Computed values

Task: estimate the HSE06 result for Mg₂Ta₂O₇ (C2/m, no. 12).
Answer: electron effective mass 1.79 m0

Task: estimate the r²SCAN+D3(BJ) result for CO2 (C2/c) (at 3 GPa).
Answer: electron effective mass 0.68 m0

Q: What does vdW-DF-cx give for α-PbO2-type magnesium hydride (uniaxial [010] strain of -1.6%)?
A: The electron effective mass is 0.52 m0.

Task: estimate the PBEsol result for InAlN2 (P-4m2) (at 2 GPa).
Answer: electron effective mass 0.16 m0

Task: estimate the PBEsol result for ZnSiO3 (Pnma).
Answer: electron effective mass 0.32 m0

Task: estimate the optB86b-vdW result for Rb3TaTe4 (I-43m).
Answer: electron effective mass 0.80 m0

Q: What does HSE06 give for double perovskite Cs₂NaYbCl₆?
A: The electron effective mass is 0.38 m0.

Q: What does r2SCAN give for BaCrO4 (I41/a) (-1.5% uniaxial strain along [100])?
A: The electron effective mass is 3.13 m0.